β-GaSe [P63/mmc, hexagonal], Br atom occupying a Se lattice site, under +2.4% of biaxial strain in the (0001) plane, 1 in 16 / PBE+D3(BJ) (remark: doubtful) / substitution energy 0.62 eV
hcp Ru [P63/mmc, hexagonal], (10-10) facet, 11.8 Å film / DFT (PBEsol) / density of states within about 0.2 eV of the Fermi level 1.208 states/eV per atom
TiTaSi4 [Amm2] / DFT (PBEsol) / density of states within about 0.2 eV of the Fermi level 0.459 states/eV per atom
ordered Hg0.5Zn0.5S [P3m1, trigonal], (11-20) facet, 3.9 Å film / AM05 / electron affinity 3.42 eV